TaN (tantalum nitride) (Fm-3m, No. 225), randomly distributed substitutional Al on Ta sites, defect-to-lattice-site ratio 2.9:100, corresponding to 6% of the tantalum positions by r2SCAN on PBEsol geometries (remark: the perfect host distorts too) → approximate Ta share of the projected DOS at the Fermi level 87 %, approximate N share of the projected DOS at the Fermi level 13 %, approximate Al share of the projected DOS at the Fermi level 0.0 %
AlIr (Pm-3m, No. 221), antisite mixing between the sublattices, long-range order parameter S = 0.00, with 1 fully ordered and 0 fully disordered by LDA on PBEsol geometries (remark: the lattice partly rebuilt itself on relaxing; a cell changed shape, which a film might not allow) → N(EF) 0.46 states/(eV atom), energy per atom relative to the perfect crystal 0.436 eV per atom
HCHO on the Si/Ti-terminated C54 TiSi2(131) surface (a < b < c setting) by rev-vdW-DF2 (remark: this method missed its lab check on binding energies) → adsorption free energy in the harmonic approximation at 200 °C and 10 Pa -0.99 eV, adsorption free energy in the harmonic approximation at 300 °C and 10 Pa -0.73 eV, adsorption free energy in the harmonic approximation at 400 °C and 10 Pa -0.47 eV
ferroelectric LiNbO3 (R3c), Ta on Li's site, with the pure elements as reservoirs by DFT-HSE06 (remark: a hybrid suits this metal reservoir poorly; not checked against measurements) → energy of defect formation with the Fermi level at the gap centre -4.31 eV, most stable charge state with the Fermi level at midgap 4 e, E_form at the VBM (q = +4) -14.77 eV, E_form at the VBM (q = +3) -10.64 eV, E_form at the VBM (q = +2) -6.09 eV
amorphous indium gallium oxide with an atomic In:Ga ratio of 1:1, O atom (neighbours Ga at 1.86 Å (which has 3 O), In at 2.20 Å (6 O), In at 2.21 Å (6 O), In at 2.40 Å (6 O); 3.1 Å from the defect) at an O vacancy (charge +1; the missing O was bonded to 1 In and 2 Ga; nearest metals Ga at 1.7 Å, In at 1.9 Å, Ga at 2.6 Å, Ga at 3.3 Å and In at 3.4 Å) by LAK on r2SCAN geometries (remark: a learned potential made the glass; this form is never the stable one in HSE06) → s-projected atomic spin population (PAW sphere) 0.003 electrons, p component of the local spin magnetization in the PAW sphere 0.037 electrons
pre-reaction adduct of MoO2Br2 and Si(NH2)(OSiH3)3 on the gas-phase pathway to MoO(NHSi(OSiH3)3)(OH)Br2, singlet; second reactant: a molecular model of an amino group on oxide; surface modeled: silicon oxynitride by PW6B95-D3(BJ)//ωB97X-D3(BJ) (remark: not checked against measurements) → ΔH(298 K) relative to separated reactants -88.8 kJ/mol
electron-attachment-induced fragmentation of vapor-phase GaHF2 into GaF2⁻ and neutral H by CCSD(T)//ωB97X-D3(BJ) (remark: not checked against measurements) → thermodynamic threshold (T = 0 K) 0.56 eV
InGaZnO4 (IGZO) (P2/m, No. 10), Ga-on-Zn antisite adjacent to a Li substitutional on Zn (Ga_{Zn}–Li_{Zn}), chemically ordered cations, lowest-energy relaxed structure in each charge state by HSEsol (remark: not checked against measurements) → P_min (q = 0), lowest principal value of the elastic dipole tensor Pij (P > 0 for expansion) -5.8 eV, second-largest principal component of the elastic dipole tensor for charge state 0 (positive if the defect expands the lattice) -4.9 eV, highest principal component of the elastic dipole tensor, P_max (charge state 0, positive for expansion of the host) -4.4 eV
two-atom system of uncharged Ne and Cd in free space, lowest electronic state found, relative to the separated-atom limit by scalar-relativistic Hartree-Fock (remark: not checked against measurements) → interatomic potential at 1.8 Å 3.273 eV, interatomic potential at 2 Å 1.731 eV, interatomic potential at 2.2 Å 0.984 eV, interatomic potential at 2.4 Å 0.585 eV, interatomic potential at 2.6 Å 0.356 eV, interatomic potential at 2.8 Å 0.219 eV
inverse spinel zinc orthostannate (P4122, No. 91), Au substitutional on Zn (Au_{Zn}), Wyckoff 4c, CN = 4 (O), d_avg = 1.99 Å, μi = μi(elemental phase) by r2SCAN with HSE06 band edges (remark: not checked against measurements) → energy of defect formation with the Fermi level at the gap centre 5.13 eV, most stable charge state with the Fermi level at midgap 0.00 e
bare TiN(100), etch step NF3(g) → 2 F (each on 1 Ti) + NF (on 2 Ti) (NF3 breaking its N-F bond), 1.16 nm² cell by RPBE//r2SCAN+rVV10 (remark: not checked against measurements) → reactant adsorption energy before reaction (negative means binding) 0.16 eV, reaction energy with the separated reactants as the zero of energy -6.01 eV
loss of one Cl atom from adsorbed Al(CH3)ClI to the Al/Sc-terminated Al3Sc(111) surface, leaving Al(CH3)I* and Cl* by rev-vdW-DF2 → d(Al–Cl) at the transition state for the bond being cleaved 3.25 Å, magnitude of the TS imaginary frequency with the slab atoms held fixed 37 cm-1, q_ads(TS), net Bader charge -0.97 e, ΔZPE‡ (forward) -0.01 eV
bare Ru(0001) surface, (cyclopentadienyl)trimethoxohafnium adsorbed on a full inhibitor layer of butanethiol (bound by BuSH → C4H9S* + ½ H2; 5.7 per nm²), less one molecule per cell,, cell footprint 1.57 nm² by transition-state theory on r2SCAN+rVV10 (remark: not checked against measurements; with estimated vibrations) → Arrhenius parameter Ea of molecular desorption at 250 °C 0.62 eV, log10 of the prefactor of molecular desorption in s⁻¹ at 250 °C 18.3, base-10 logarithm of the rate constant for desorption of the intact molecule in s⁻¹ at 150 °C 10.9, base-10 logarithm of the rate constant for desorption of the intact molecule in s⁻¹ at 250 °C 12.4
SiI3N(CH3)2 adsorbed on the Si-terminated (10-11) surface of hexagonal MoSi2 by RPBE//rev-vdW-DF2 (remark: the same calculation in rev-vdW-DF2 missed its lab check) → adsorbate binding energy (negative = attractive) 0.30 eV, formation energy with gas-phase CH4, NH3, SiH4, HI and H2 molecules as reference 0.52 eV
gaseous C2F5CN, name: pentafluoropropionitrile by ωB97X-D3(BJ) → C-F bond length (min.) 1.328 Å, longest C–F bond distance 1.345 Å, shortest bond distance r(C–C) 1.483 Å, largest bonded C–C distance 1.556 Å, bond distance d(C–N) 1.146 Å
SiH2N(C(CH3)(NCH3))(CH3) adsorbed on Cu(111) by rev-vdW-DF2 → total net Bader charge summed over the adsorbate atoms -0.04 e, work function change upon adsorption at one adsorbate per 0.9 nm² -1.31 eV, ω_max of the adsorbate (harmonic) 3075 cm-1
Al3V (vanadium trialuminide) (I4/mmm, No. 139), native vanadium interstitial, V-V dumbbell on V site, lowest-energy form found, D0_22 structure by RPBE + dilute-defect thermodynamics (remark: not checked against measurements) → effective formation energy at 300 °C in the stoichiometric crystal 4.76 eV, effective formation energy at 300 °C with 0.2 at.% excess Al 5.93 eV, effective formation energy at 300 °C with 0.2 at.% excess V 3.88 eV
H2O/InP(100)-(2×2), P dimers with one H apiece, not dissociated, surface concentration 0.72E14 cm-2 by RPBE-D3//r2SCAN+rVV10 (remark: not checked against measurements) → electronic adsorption energy ΔE_ads, exothermic negative -0.35 eV
electron-induced heterolytic cleavage ClOF → ClF⁺ + O⁻ in the gas phase by r2SCAN-D4//ωB97X-D3(BJ) (remark: not checked against measurements) → thermodynamic threshold (T = 0 K) 12.95 eV
a-SiO2 with an OH site density of 4.1 sites/nm², reaction [C4H9O3P]H* + RuO4 → [C4H9O3P]ORuO2(OH)* at a full inhibitor layer of butylphosphonic acid (bound by BuPO3H2 + OH* → PC4H10O3* + H2O; 3.4 per nm²), 1.45 nm² supercell, gas pressure 10 Pa by transition-state theory on r2SCAN+rVV10 (remark: not checked against measurements; one patch of a glass that a learned potential made; the slab has a lower form; with estimated vibrations) → activation energy of the reaction from the adsorbed state, from the local Arrhenius slope at 250 °C 1.07 eV, log10 of the pre-exponential factor for the reaction from the adsorbed state in s⁻¹ at 250 °C 12.2, log10 of the surface reaction rate constant relative to the adsorbed state, k in s⁻¹, T = 250 °C 1.9, log10(k_rev/s⁻¹) at 250 °C -3.9, log10 of the reactive sticking probability at 250 °C -8.7
anion-doped polar o-ZrO2 with 3.12% of the anion sites occupied by N and 1.56% of the O sites vacant as charge compensation, single-domain (001)-oriented film, +2% biaxial strain, Zr32O61N2 supercell, axis 1 along the long axis, axis 3 along the polarization referenced to fluorite by DFT-r2SCAN (remark: not checked against measurements) → d33,f along the film normal -4.98 pm/V
two-atom system of uncharged Hg and Tl in free space, most stable electronic state found within the spin-unrestricted approach by scalar-relativistic LDA (remark: unlike r2SCAN's) → N↑ − N↓ at 1.5 Å separation 1
gas-phase reaction e + GaH(PH3) → Ga(PH3) + H⁺ + 2e by CCSD(T)//ωB97X-D3(BJ) (remark: not checked against measurements) → thermodynamic threshold (T = 0 K) 16.43 eV
Si dangling bond (O_3≡Si•) near the nitrided SiO2/Si(110) interface, d_int = 6.1 Å (in a-SiO2, from interface #1) by HISS (remark: one site in one model; shallow levels aren't counted) → stable charge state at the Si VBM 1 e, stable defect charge at the n-type limit of the Si gap (EF = E_CBM) 0.00 e